First-principles data

[optB88-vdW] Al3Ca3O14SbSn2 (space group P321): theoretical direct gap Eg,dir = 2.874 eV
[HSE06] AgIn2LiSe4 (space group I-4), (100) plane strained biaxially by +1%: theoretical direct gap Eg,dir = 1.762 eV, hole conductivity effective mass (directional harmonic mean) = 0.436 m0, E_strain = 0.726 meV per atom, half-trace of the in-plane stress tensor (compression negative) = 0.423 GPa